Computed values

1. PrMn10Si2 [P4/nmm]: DFT (PBE) a 8.465 Å, unit-cell edge length c 4.753 Å
2. ordered Mg<sub>1.5</sub>Zn<sub>1.5</sub>Al<sub>2</sub>N<sub>4</sub> [No. 5], uniaxial strain ∥ [010]: +3%, transverse dimensions constant: DFT (r2SCAN) total energy per atom referenced to zero strain 9.034 meV per atom, uniaxial normal stress (compression negative) 8.534 GPa